First-principles data

[DD-PBE0 on HSE06 geometries] hexagonal BN, vacancy–hydrogen defect pair (V_N–Hᵢ), at the measured lattice, charge +1, spin 1/2, about Cs symmetry, nucleus: B with 1 H at 1.22 Å and 2 N at 1.42 Å, 2.77 Å from the atom with the most spin (remark: this charge is never the stable one): isotropic component of the boron-11 hyperfine interaction = 84.6 MHz, dipolar hyperfine coupling T of ¹¹B (A∥ = a_iso + 2T) = 9.21 MHz, ¹¹B nuclear quadrupole coupling eQV_zz/h = 4.12 MHz, spin-up minus spin-down electron count in the atom's Voronoi cell = 0.058 electrons
[DD-PBE0 on HSE06 geometries] Si, boron–indium defect pair (B_Si–In_Si), charge -1, spin 1/2, about C3v symmetry, nucleus: B with 3 Si at 2.04 Å and 1 In at 2.46 Å, part of the defect and with the most spin: isotropic component of the boron-11 hyperfine interaction = 19.7 MHz, dipolar hyperfine coupling T of ¹¹B (A∥ = a_iso + 2T) = 14.7 MHz, ¹¹B nuclear quadrupole coupling eQV_zz/h = 1.37 MHz, spin-up minus spin-down electron count in the atom's Voronoi cell = 0.255 electrons